formula; symmetry; method; remark; ΔHf [eV per atom]
MgZnO2; R-3m; LDA; doubtful: it includes the strain energy of another functional's geometry; -2.3